- CsAuC2(110) surface [P4/mmm], d_slab = 13.4 Å: HSE06 hybrid DFT mean nearest-neighbour (NN) spacing 1.967 Å, film thickness measured between the outermost atomic centers 10.18 Å, minimum interatomic distance 1.235 Å
- Lu2Te3 [R-3], (11-20) surface, 3.7 Å film: HSE06 hybrid DFT mean nearest-neighbour (NN) spacing 2.872 Å, film thickness measured between the outermost atomic centers 2.497 Å, minimum interatomic distance 2.833 Å
- SrNbIr [P4/nmm], (100) surface, 9.1 Å film: r2SCAN meta-GGA mean nearest-neighbour (NN) spacing 2.780 Å, film thickness measured between the outermost atomic centers 7.178 Å, minimum interatomic distance 2.412 Å
- LaRh2P2 [I4/mmm], (100) surface, 6.2 Å film: r2SCAN meta-GGA mean nearest-neighbour (NN) spacing 2.503 Å, film thickness measured between the outermost atomic centers 4.563 Å, minimum interatomic distance 2.285 Å